a vacant arsenic site near the boundary between the Al₂O₃ overlayer and gallium-terminated GaAs(001) (1.7 Å inside GaAs from interface 1, the cation-terminated top GaAs (001) surface capped by Al₂O₃) was studied in r²SCAN (remark: one site in one model; a metastable level in HSE06; includes a wider rearrangement of the stack; the same calculation in HSE06 missed its lab check), where its thermodynamic charge transition level ε(+3/+2) referenced to the GaAs valence band maximum equals 0.33 eV, its thermodynamic charge transition level ε(+1/0) referenced to the GaAs valence band maximum equals 0.65 eV and its thermodynamic charge transition level ε(0/-1) referenced to the GaAs valence band maximum equals 0.70 eV.